DFT results

With r²SCAN+rVV10, we obtain for Se₉V₂ (C2/c) an electron mass (at 7° from c) of 0.65 m_e, an electron mass (along b) of 5.0 m_e and an electron mass (at 7° from the normal to the bc plane) of 7.2 m_e.

Calculations on Br₄Cl₃Nb₃S (P3m1) with r²SCAN+rVV10 yield an electron mass (in the ab plane) of 6.4 m_e and an electron mass (along c) of 1.9 m_e.

Calculations on CuLuPbS₃ (Cmcm) with r2SCAN yield an electron mass (along a) of 0.42 m_e, an electron mass (along b) of 0.63 m_e and an electron mass (along c) of 0.89 m_e.

Calculations on CsO₈PSb₂ (C2/m) with r2SCAN yield an electron mass (at 4° from a) of 0.38 m_e, an electron mass (along b) of 0.43 m_e and an electron mass (at 4° from the normal to the ab plane) of 0.57 m_e.

Calculations on CrLi₄O₅ (C2/c) with r2SCAN yield an electron mass (at 18° from [10−1]) of 3.8 m_e and an electron mass (across that direction) of 17 m_e.

With r²SCAN+rVV10, we obtain for AsCs₃S₁₁Ta₂ (P2₁/c) an electron mass (at 4° from the normal to the bc plane) of 2.4 m_e, an electron mass (at 4° from c) of 6.5 m_e and an electron mass (along b) of 10 m_e.

With r²SCAN+U+rVV10, we obtain for I₈Mg₃V (R3̄m) an electron mass (in the ab plane) of 1.8 m_e and an electron mass (along c) of 2.3 m_e.

With r²SCAN+rVV10, we obtain for ordered CaTe₀.₇₅Se₀.₂₅ (Cmmm) an electron mass (along c) of 0.37 m_e, an electron mass (along a) of 0.37 m_e and an electron mass (along b) of 0.42 m_e.

Calculations on FrBiSe2 (R-3m) with r²SCAN+rVV10 yield an electron mass (in the ab plane) of 0.15 m_e and an electron mass (along c) of 0.87 m_e.

Calculations on ordered K₀.₅Li₀.₅YCl₄ (P2/m) with r²SCAN+rVV10 yield an electron mass (along b) of 0.71 m_e, an electron mass (at 8° from a) of 11 m_e and an electron mass (at 8° from the normal to the ab plane) of 48 m_e.

With r²SCAN+rVV10, we obtain for LiI (P63mc) an electron mass (in the ab plane) of 0.36 m_e and an electron mass (along c) of 0.35 m_e.

Calculations on AgBiO(SeO4) (C2/c) with r2SCAN yield an electron mass (along b) of 0.68 m_e, an electron mass (at 6° from the normal to the bc plane) of 0.72 m_e and an electron mass (at 6° from c) of 1.1 m_e.

With r²SCAN+rVV10, we obtain for Br₅Cl₂Cs₃Ge₂ (I4/mmm) an electron mass (in the ab plane) of 0.16 m_e and an electron mass (along c) of 17 m_e.

Calculations on CdCs₂Np₂Se₆ (C2/m) with r²SCAN+rVV10 yield an electron mass (along b) of 7.7 m_e and an electron mass (along a) of 15 m_e.

With r²SCAN+U, we obtain for BaNiO₆Ru (C2) an electron mass (along a) of 1.6 m_e, an electron mass (along b) of 9.1 m_e and an electron mass (normal to the ab plane) of 16 m_e.

With r2SCAN, we obtain for NaCa2PuO6 (P21/c) an electron mass (at 8° from the normal to the bc plane) of 13 m_e, an electron mass (along b) of 21 m_e and an electron mass (at 8° from c) of 38 m_e.